Calculated properties

Calculations on DyCu₃Mn₄O₁₂ (space group No. 204) with r2SCAN+U yield a shear modulus of 109 GPa, a Young's modulus of 281 GPa, a Poisson ratio of 0.29, a density of 6.66 g/cm³, a hydrostatic bulk modulus of 222 GPa and a universal anisotropy index of 0.01. With r2SCAN+U+rVV10, we obtain for CsLaCo₂Br₈ (space group No. 148) a band centre from the valence band top (filled shells, Co 3d) of -3.45 eV, an electrons per atom (filled shells, Br 4p) of 5.5 and a band centre from the valence band top (filled shells, Br 4p) of -1.85 eV.